Computed values

formula & space group & system & functional & remark & surface energy [J/m²] \\
\hline
monoclinic intermetallic Pd$_2$Au$_3$CuSn$_6$ & C2/m, monoclinic & (110)-oriented surface, film thickness 8.2 Å & vdW-DF-C09 & doubtful: it includes the strain energy of another functional's geometry & 1.16 \\
rhombohedral In$_5$P$_4$As & R$\bar{3}$m, rhombohedral & (11$\bar{2}$0)-oriented surface, film thickness 3.9 Å & DFT-r2SCAN & - & 0.52 \\
orthorhombic intermetallic YScAg$_4$ & Cmmm, orthorhombic & (100)-oriented surface, film thickness 10.2 Å & HISS & doubtful: it includes the strain energy of another functional's geometry & 1.11 \\
Hf3Au5 & P4/mmm & (110) surface, 7.4 Å film & DFT (LDA) & doubtful: it includes the strain energy of another functional's geometry & 1.91 \\
tetragonal intermetallic AgCu$_5$Zn$_4$ & P4/mmm, tetragonal & (110)-oriented surface, film thickness 8.3 Å & DFT-r2SCAN & doubtful: the cells may differ in a second way, such as a distortion that only some of them made, so their differences needn't come from the stated change & 1.26 \\
hexagonal intermetallic ZrPdAg & P6$_3$/mmc, hexagonal & (11$\bar{2}$0)-oriented surface, film thickness 9.4 Å & rev-vdW-DF2 & doubtful: it includes the strain energy of another functional's geometry & 1.61 \\
MgHg2S3 & Imm2 & (010) surface, 12.3 Å film & DFT-HSE06 & - & 0.22 \\
ilmenite-type ZnGeO$_3$ & - & (10$\bar{1}$1)-oriented surface, film thickness 12.4 Å & r2SCAN+D3(BJ) & - & 1.79 \\
hexagonal Sc$_2$TeSe & P$\bar{6}$m2, hexagonal & (11$\bar{2}$0)-oriented surface, film thickness 7.7 Å & DFT-r2SCAN & - & 0.79 \\
hexagonal chromium nitride (Cr$_3$N) & P6$_3$22, hexagonal & (11$\bar{2}$0)-oriented surface, film thickness 11.5 Å & DFT-HSE06 & doubtful: it includes the strain energy of another functional's geometry & 2.74 \\
monoclinic intermetallic AgCuAl & P2$_1$/m, monoclinic & (010)-oriented surface, film thickness 8.8 Å & vdW-DF-C09 & - & 1.41 \\
LaScPt2Zn & I-4m2 & (100) surface, 8.1 Å film & HSEsol & doubtful: it includes the strain energy of another functional's geometry & 1.32 \\
SrMgAl4 & P6/mmm & (10-10) surface, 12.0 Å film & DFT-PBEsol & - & 1.10 \\
hexagonal intermetallic ScPtNiGa & P6$_3$mc, hexagonal & (10$\bar{1}$0)-oriented surface, film thickness 10.8 Å & DFT-r2SCAN & - & 1.99 \\
orthorhombic Cr$_3$CN & Cmcm, orthorhombic & (110)-oriented surface, film thickness 7.9 Å & DFT-PBEsol & - & 2.97 \\
tetragonal intermetallic Ta$_4$Rh$_5$ & I4/mmm, tetragonal & (100)-oriented surface, film thickness 16.8 Å & DFT-PBEsol & - & 2.95 \\
monoclinic TiNbCN & C2/m, monoclinic & (100)-oriented surface, film thickness 8.7 Å & MACE-MPA-0 (machine-learned potential) & - & 1.49 \\
monoclinic Zn$_5$SeTe$_4$ & Cm, monoclinic & (010)-oriented surface, film thickness 4.2 Å & DFT-r2SCAN & - & 0.26 \\
monoclinic nickel gold silicide (Ni$_4$Au$_2$Si$_7$) & C2/m, monoclinic & (001)-oriented surface, film thickness 22.4 Å & DFT (LDA) & doubtful: it includes the strain energy of another functional's geometry & 2.30 \\
trigonal intermetallic AuCuSnBi & P3m1, trigonal & (11$\bar{2}$0)-oriented surface, film thickness 4.4 Å & DFT (LDA) & doubtful: it includes the strain energy of another functional's geometry & 0.69 \\
cubic intermetallic VWMoRu & F$\bar{4}$3m, cubic & (110)-oriented surface, film thickness 6.5 Å & SevenNet-l3i5 (machine-learned potential) & - & 2.24 \\
cubic intermetallic CoV & Pm$\bar{3}$m, cubic & (110)-oriented surface, film thickness 8.1 Å & optB86b-vdW+SOC & doubtful: it includes the strain energy of another functional's geometry & 2.53 \\
rhombohedral Zr$_3$NO & R$\bar{3}$, rhombohedral & (0001)-oriented surface, film thickness 10.4 Å & DFT-PBEsol & - & 1.81 \\
monoclinic Ba$_2$HgAsSb & P2$_1$/m, monoclinic & (010)-oriented surface, film thickness 14.1 Å & optB88-vdW & doubtful: it includes the strain energy of another functional's geometry & 0.68 \\
orthorhombic copper mercury tin sulfide (Cu$_2$HgSnS$_4$) & Pmn2$_1$, orthorhombic & (010)-oriented surface, film thickness 13.4 Å & SevenNet-0 (machine-learned potential) & - & 0.39 \\
MoPt3Cu2 & P4/mmm & (101) surface, 10.7 Å film & HISS & doubtful: it includes the strain energy of another functional's geometry & 2.22 \\
FeCoNi & Pnma & (001) surface, 14.9 Å film & PET-OMat-S (machine-learned potential) & - & 2.40 \\
IrGeP & Pmn21 & (010) surface, 10.8 Å film & GAM & - & 1.59 \\
rhombohedral intermetallic Mg$_4$YCu$_2$ & R$\bar{3}$m, rhombohedral & (10$\bar{1}$1)-oriented surface, film thickness 8.1 Å & OFR2 & doubtful: it includes the strain energy of another functional's geometry & 1.00 \\
tetragonal Pb$_3$SeTe$_2$ & P4/nmm, tetragonal & (110)-oriented surface, film thickness 9.6 Å & DFT-PBEsol & doubtful: the k-mesh, or the interpolation on it, may be too coarse & 0.18 \\
trigonal intermetallic Rh$_2$In$_3$ & P$\bar{3}$m1, trigonal & (0001)-oriented surface, film thickness 5.5 Å & DFT-r2SCAN & - & 1.07 \\
orthorhombic intermetallic Pd$_2$Ni & Immm, orthorhombic & (001)-oriented surface, film thickness 12.2 Å & SOGGA & doubtful: it includes the strain energy of another functional's geometry & 2.20 \\